Calculated properties

r2SCAN predicts that MnIr5 in P2/m has a net magnetic moment μ of 0.00 μB/atom.
r2SCAN predicts that CsErS2 in R-3m has a compression modulus of 47 GPa.
r2SCAN predicts that HfTi2SnC2Sb in P21/m, monoclinic has a volume per atom of 16.4 Å3/atom.
r2SCAN gives the (001) HgZnSn2P4 surface in I-42m, tetragonal a γ_surf of 0.61 J m⁻².
r2SCAN predicts that NaLaTi2O6 (sodium lanthanum titanate) in Pmn21, orthorhombic has a volume per atom of 11.5 Å3/atom.
r2SCAN predicts that the (110) Sc3Ni surface in Pnma, orthorhombic (nonmagnetic calculation) has a γ_surf of 1.49 J m⁻².
r2SCAN predicts that Pt4HgSn7 in P-43m has a net magnetic moment μ of 0.00 μB/atom.
r2SCAN+rVV10 predicts that a neutral missing Ag atom in AgPt2Se3 in P-3m1, trigonal has a vacancy-induced change in total magnetic moment of 0.00 μ_B.
r2SCAN gives LaYRu4Si4 in P4/mmm a crystallographic density D_x of 7.18 g/cc, a ΔE vs. competing phases of 4 meV per atom, a cohesive energy (E_coh) of 6.14 eV atom⁻¹ and a D(E_F) of 0.44 per eV per atom.
r2SCAN predicts that CsRhPd3Te2 in Amm2 (remark: the magnetic order is undecided) has a highest magnetic moment on any atom of 0.51 μ_B, a saturation magnetic polarisation J_s of 0.00 T, an abs((N_↑ − N_↓)/(N_↑ + N_↓)) at E_F of 0.00 % and a min(E_non-FM) − E_FM of -1 meV per magnetic atom.
r2SCAN predicts that KScO2 in Pna21, orthorhombic has a crystallographic density D_x of 2.66 g/cc, a ΔE vs. competing phases of 92 meV per atom and a cohesive energy (E_coh) of 5.57 eV atom⁻¹. Measurements on KScO2 (α-NaFeO2 type, R-3m) find a density of 3.46 g/cm³ (powder).
r2SCAN predicts that Ba8Sn3Sb4O24 in Cmmm, orthorhombic has a compression modulus of 130 GPa.
r2SCAN+D4 predicts that GaGe2Si15Te2 in C2/m has an interlayer slip barrier per unit area of 2.20 meV/Å^2.
r2SCAN gives the (10-11) SrSc6Hf7N14 surface in R-3, rhombohedral a γ_surf of 1.73 J m⁻².
r2SCAN predicts that the (0001) surface of Ta2Ge2C in P-3m1 has a γ_surf of 0.16 J m⁻².
r2SCAN predicts that Mn2GaC in R-3m, rhombohedral has a crystallographic density D_x of 7.03 g/cc, a ΔE vs. competing phases of 28 meV per atom, a cohesive energy (E_coh) of 4.37 eV atom⁻¹ and a D(E_F) of 0.27 per eV per atom. As measured, Mn2GaC (P63/mmc) has a density of 6.96 g/cm³ (theoretical density from lattice parameters).